First-principles data

zinc blende AlN with Ca on 25% of the cation sites and Hf on 25% of the cation sites (stress-free, one quasi-random Al24Ca12Hf12N48 cell) was studied in LDA (remark: not checked against measurements), where its energy referenced to the wurtzite polymorph equals 138.9 meV per formula unit.

An I interstitial defect (I_{i}) in scandium trialuminide (Pm-3m) (kick-out configuration with I on the Al site, in equilibrium with 1 bar HI and 1 bar H2, provided no compound precipitates) was studied in r²SCAN (remark: not checked against measurements; the small cell strains the interstitial, raising its energy), where its log₁₀ c_eq (dissolved I atoms per host atom, T = 100 °C) equals -81.4, its log₁₀ c_eq (dissolved I atoms per host atom, T = 400 °C) equals -47.2 and its log₁₀ c_eq (dissolved I atoms per host atom, T = 800 °C) equals -31.3.

Ti-site Mn (Mn_{Ti}) in anatase titanium dioxide (I4_1/amd) (ground-state configuration in each charge state) was studied in DD-r2SCAN (remark: the supercell may bias an open shell's anisotropy; not checked against measurements), where its lowest eigenvalue of the elastic dipole tensor in charge state -2, with the Fermi level at the VBM (positive for lattice expansion) equals 6.4 eV, its intermediate principal value of the elastic dipole tensor (positive = expansive) for charge state -2, Fermi level at the VBM equals 13.3 eV and its P_max(q = -2, E_F = E_VBM), largest eigenvalue of the elastic dipole tensor (positive = expansion) equals 13.3 eV.

Within HSE06, As on Ti's site in rhombohedral BaTiO3 (R3m) (with the pure elements as reservoirs) (remark: a hybrid suits this metal reservoir poorly; not checked against measurements) is found to have a formation energy (E_F = E_g/2) of 6.30 eV, a preferred defect charge q with the electron chemical potential at mid-gap of 1 e, a defect formation energy of the +1 charge state for E_F at the valence band edge of 4.16 eV and a defect formation energy of the -1 charge state for E_F at the valence band edge of 9.67 eV.

Within B2GP-PLYP-D3(BJ)//ωB97X-D3(BJ), the electron-induced dipolar dissociation of gaseous BCl(NH2)2 into Cl⁻ and B(NH2)2⁺ (remark: not checked against measurements) is found to have a 0 K thermochemical threshold energy of 7.50 eV.

The reaction O-WCl4* + H2O → O-WCl3(OH)* + HCl (co-reactant's ligand exchange; following O-H* + WCl5 → O-WCl4* + HCl; the grafted W is bonded to one O and one OH of the surface) on OH-terminated α-cristobalite SiO2(101), 4.9 single SiOH/nm² (lateral cell area of 1.63 nm²) was studied in r2SCAN+rVV10, where its formed W-O bond length in the final state (FS) equals 1.93 Å and its formed H-O bond length in the final state (FS) equals 0.97 Å.

The reaction Ti(NMe2)4 → Ti(NMe2)3* + NMe2* (Ti(NMe2)4 = tetrakis(dimethylamido)titanium) on bare Co(0001) (0.84 nm² cell, gas at 10 Pa) was studied in transition-state theory on r2SCAN+rVV10 (remark: this method missed its lab check on sticking probabilities; crowded by its periodic images; the product can fall back, so it assumes a further step that takes 1 s; the saddle may be that of another motion), where its log10 of the net rate per site in s⁻¹ at 150 °C, for this reaction in the absence of competing ones equals -0.2, its log10 of the net rate per site in s⁻¹ at 250 °C, for this reaction in the absence of competing ones equals -0.1, its log10 of the net rate per site in s⁻¹ at 350 °C, for this reaction in the absence of competing ones equals -1.0 and its log10 of the net rate per site in s⁻¹ at 450 °C, for this reaction in the absence of competing ones equals -3.3.

An O atom (bonded to 2 In and 2 Zn at 1.92 to 2.33 Å) in In-Ga-Zn oxide (amorphous, 5:1:6 metal atomic ratio) (non-defective cell, melt-quench realization 2) was studied in r2SCAN with semicore states (remark: such values missed their lab check; a learned potential made the glass), where its oxygen-17 quadrupolar coupling C_Q equals 0.33 MHz.

Within r2SCAN-D4//ωB97X-D3(BJ), the gas-phase ion-pair formation e⁻ + GaMe2(tBu) → GaMe2⁻ + tBu⁺ + e⁻ (remark: not checked against measurements) is found to have a 0 K thermochemical threshold energy of 8.31 eV.

GaEt3 adsorbed on bare TiN(111), ending in Ti (coverage 1.08 per nm², reacted: split into GaC2H5 (on Ti), 2 × C2H2 (on Ti) and 6 × H (on Ti), 2 Ga-C and 6 C-H bonds opened) was studied in r2SCAN+rVV10 (remark: this method missed its lab check; the slab's magnetism is unchecked; the slab's magnetism is probably much exaggerated; other products may be lower), where its reaction energy for chemisorption from the gas, with reaction at the surface (negative = exothermic) equals -11.00 eV.

Within r2SCAN+rVV10, single Li atom on unsupported 1H-phase WSe2 monolayer with a W vacancy and three of the Se atoms bonded to it also missing, cut from the upper face (remark: not checked against measurements; leaving the opening costs more) is found to have an out-of-plane diffusion barrier across the sheet from the top side, from the landing site of 0.25 eV and an E_a for penetration of the sheet from below, from the landing site of 0.16 eV.

Off-center N on Si's site in CaSi2 (R-3m) (the 6c Si site whose nearest neighbor is Si at 2.38 Å) was studied in r²SCAN (remark: not checked against measurements), where its relative formation energy of N (most stable site = 0) under extreme Ca-rich conditions, at which a native defect forms at no energy cost equals 0.49 eV, its relative formation energy of N (most stable site = 0) under extreme Si-rich conditions, at which a native defect forms at no energy cost equals 1.90 eV and its defect formation energy relative to the lowest-energy N site, with chemical potentials halfway between their extremes equals 1.20 eV.

SiH2Cl2 on the Si(100)-(2×1):Cl surface, one Cl on every dimer atom (intact molecule, surface coverage 0.85 nm^-2) was studied in HSE06-D3//r2SCAN+rVV10 (remark: not checked against measurements), where its adsorption energy (negative if bound) equals -0.31 eV.

Ru-site Sc (Sc_{Ru}) in B2 ruthenium aluminide (Pm-3m) was studied in PBEsol (remark: not checked against measurements), where its ΔE_f at a hydrostatic volume change ΔV/V_0 = -1.5% equals 171 meV, its ΔE_f at a hydrostatic volume change ΔV/V_0 = +1.5% equals -170 meV, its change in defect formation energy at -2% biaxial strain in the (001) plane equals 219 meV, its change in defect formation energy at +2% biaxial strain in the (001) plane equals -254 meV, its ΔE^f (σ ∥ [100], ε = -1%) equals 38 meV and its ΔE^f (σ ∥ [100], ε = +1%) equals -43 meV.

interstitial Cs in amorphous InGaZnO4 (ε_F = E_g/2, referenced to the VBM) was studied in r²SCAN (remark: not checked against measurements; a learned potential made the glass), where its stable charge state q equals 1 e.

The reaction SiH4 → SiH3* + H* on germanium (100) surface, 2×1 dimer reconstruction, with one hydrogen atom on each dimer atom (slab cell with a surface area of 1.28 nm²) was studied in HSE06-D3(BJ)//r2SCAN+rVV10 (remark: not checked against measurements), where its E(adsorbed products) − E(separated reactants) equals -0.27 eV.

hydroxylated bixbyite Y2O3(111) (3.1 bridging OH per nm²) with adsorbed NO (intact molecule, surface coverage 0.52 nm^-2) was studied in rev-vdW-DF2//r2SCAN+rVV10 (remark: not checked against measurements), where its adsorption energy (negative if bound) equals -0.52 eV.

Within LAK on r2SCAN geometries, an O atom (bonded to 1 In and 3 Zn; 3.87 Å from the defect) at interstitial H (charge +1; as a hydroxyl; nearest metals Zn at 2.4 Å, Zn at 2.5 Å, Zn at 2.5 Å, Zn at 2.6 Å and Zn at 2.7 Å) in amorphous indium zinc oxide with an atomic In:Zn ratio of 1:5 (remark: such values missed their lab check; a learned potential made the glass; includes a lasting rearrangement of the glass) is found to have an oxygen-17 quadrupolar coupling C_Q of -1.47 MHz.

W(110) with subsurface interstitial N (N: 1.8 at./nm², strongest-binding site ≤ 2.15 Å deep) was studied in r2SCAN+rVV10 on rescaled rev-vdW-DF2 geometries (remark: the same calculation in rev-vdW-DF2 missed its lab check on pure metals), where its E_abs = E(host + N) − E(host) − [E(NH3, gas) − 3/2 E(H2, gas)] equals 1.57 eV and its energy relative to the N adatom equals 2.68 eV.

the gas-phase dissociation AsOCl3 → AsOCl2 + Cl was studied in ωB97M-V//ωB97X-D3(BJ) (remark: not checked against measurements), where its bond dissociation energy (BDE) at 0 K equals 2.81 eV.

monoclinic (P21/c) HfO2 with Si on 6.25% of cation sites, the dopants filling adjacent cation planes in turn, normal to the polar phase's b axis (fully relaxed Hf30Si2O64 supercell) was studied in PBEsol (remark: not checked against measurements), where its relative energy with respect to the ferroelectric Pca2_1 phase equals -56.0 meV per formula unit.

an intermediate in the gas-phase exchange of ligands between HfI4 and AlH3 to give HfHI3 and AlH2I (singlet, both breaking and forming bonds present) was studied in ωB97X-D3(BJ), where its ΔS(298 K, 1 bar) relative to separated reactants equals -144.5 J/(mol K), its bond length d_Hf–Al of the additional bond between the two reacting species equals 2.75 Å, its order of the additional hafnium-aluminum bond between the two reacting species from Mayer analysis equals 0.43, its bond length d_Hf–H of the additional bond between the two reacting species equals 2.07 Å, its order of the additional hafnium-hydrogen bond between the two reacting species from Mayer analysis equals 0.36 and its net Hirshfeld charge on the first reactant moiety equals -0.05 e.

An O atom (bonded to 1 In, 2 Ga and 1 Zn; to 1 In and 2 Ga without the defect; 4.00 Å from the defect) at an O vacancy holding one H (charge -1; as H on metal; the missing O was bonded to 2 Ga and 1 Zn; nearest metals Ga at 1.6 Å, Zn at 2.0 Å, In at 3.0 Å, Zn at 3.2 Å and Zn at 3.4 Å) in amorphous In-Ga-Zn oxide (In:Ga:Zn = 1:1:2) was studied in r²SCAN (remark: not checked against measurements; a learned potential made the glass; it may ionize in a larger cell; metals trap two of the electrons, and in HSE06 such forms are almost never as stable as charge +1; includes a lasting rearrangement of the glass; without the cell's charged background, about 0.2 eV higher per unit of positive charge; with the core hole its sign may differ), where its initial-state chemical shift of the O 1s binding energy from its mean in the defect-free film equals -0.19 eV and its initial-state O 1s core-level binding energy shift relative to the same atom in the defect-free structure equals 0.17 eV.

Within DD-r2SCAN, Ge on C's site next to a vacancy of C in C (Fd-3m) (net spin 1 μB at charge +1 and 2 μB at charge 0) (remark: such values missed their lab check) is found to have a lattice relaxation energy in charge state +1, starting from the relaxed structure of charge state 0 of 0.06 eV, a Huang–Rhys factor on the q = +1 potential energy surface, starting from the q = 0 structure of 0.55, an effective phonon energy ħΩ in charge state +1, along the +1/0 configuration coordinate of 116 meV, a lattice relaxation energy in charge state 0, starting from the relaxed structure of charge state +1 of 0.07 eV, a Huang–Rhys factor on the q = 0 potential energy surface, starting from the q = +1 structure of 0.55 and an effective phonon energy ħΩ in charge state 0, along the +1/0 configuration coordinate of 119 meV.

Within HSEsol, Zn-site Ru (Ru_{Zn}) in zincite (zinc oxide) (ground-state configuration in each charge state) (remark: not checked against measurements) is found to have a defect relaxation volume for q = 0 of 6.0 Å^3, a formation energy sensitivity to equibiaxial tensile strain in the (001) plane for the defect with charge 0, ∂E_form/∂ε of -74 meV/%, a rate of change of the formation energy with uniaxial-stress tensile strain along [100], q = 0, lowest value over orientations of -36 meV/% and a strain sensitivity of the defect formation energy under [100] uniaxial tensile stress, signed maximum over orientations (q = 0) of -12 meV/%.

Within scalar-relativistic CCSD(T), an isolated neutral Mg–Ni atom pair (most stable electronic state found, E = 0 for the dissociated atoms) (remark: not checked against measurements; less sure, as one determinant describes the pair poorly) is found to have an interaction potential at an internuclear distance of 1.2 Å of 20.32 eV.

The reaction Ru(PhEt)(Et-chd) → RuC8H12(H)* + C8H10* (addition of the surface's N-H to its Et-chd ligand and its Ru, with what it took from the surface in brackets, in which further bonds part too; Ru(PhEt)(Et-chd) = (1-ethyl-1,4-cyclohexadiene)(ethylbenzene)ruthenium) on OH/NH-covered β-Si3N4(0001), with 6.0 OH nm⁻² and 6.0 NH nm⁻² (in-plane cell area 1.50 nm², pressure of the gas 10 Pa) was studied in transition-state theory on ωB97M-V//r2SCAN+rVV10 (remark: r2SCAN+rVV10 missed its lab check on sticking probabilities; a higher saddle may lie on the way; a lower path may exist; a spin crossing wasn't calculated; the slab has a lower form; with estimated vibrations), where its log10 of the rate constant from the adsorbed state in s⁻¹ at 250 °C equals -14.5.

Within r2SCAN-D4/SMD//B3LYP-D4, the aqueous cleavage of the Si-F bond of Si(OH)3-F by water (helped by NH3) (3 further explicit waters, etchant at 1 mol/L, associative path) (remark: this method missed its lab check; the change with temperature is unreliable) is found to have a log10 k (Eyring, per bond, k in s⁻¹, 80 °C, 1 M etchant) of 6.6.

Within ωB97X-D3(BJ), gaseous APTES (name: (3-aminopropyl)triethoxysilane) is found to have a distance between bonded carbon and nitrogen atoms of 1.461 Å, a distance between bonded nitrogen and hydrogen atoms of 1.014 Å, a shortest bond distance r(C–H) of 1.100 Å, a longest C–H bond length of 1.105 Å, a shortest bond distance r(C–C) of 1.519 Å and a longest bond distance R(C–C) of 1.537 Å.

The etch reaction Ag(s) + HI(g) + PMe3(g) → AgI(PMe3)(g) + 0.5 H2(g) of Ag (bulk) (Fm-3m) was studied in RPBE//r2SCAN+rVV10 (remark: only r2SCAN+rVV10 has a lab check's verdict), where its ΔE_rxn per atom removed (overall reaction) equals -0.90 eV.

Within ωB97M-V//ωB97X-D3(BJ), the gas-phase dissociation SnF(dmamp)⁺ → Sn(dmamp) + F⁺ (dmamp: 1-dimethylamino-2-methyl-2-propoxo) (remark: not checked against measurements) is found to have a ΔE of dissociation at 0 K of 14.67 eV.

Within RPBE//rev-vdW-DF2, the reaction 2 Ru(C6H6)(chd)(g) + 3 SiH4(g) → Ru2Si3(s) + 4 C6H6(g) + 8 H2(g) (chd: 1,3-cyclohexadiene) (remark: this method missed its lab check, putting depositions too far uphill) is found to have a reaction energy without zero-point or thermal corrections of -5.65 eV, a ΔG_rxn (200 °C, each gas at 1 bar) of -10.24 eV, a ΔG_rxn (300 °C, each gas at 1 bar) of -11.06 eV and a ΔG_rxn (400 °C, each gas at 1 bar) of -11.90 eV.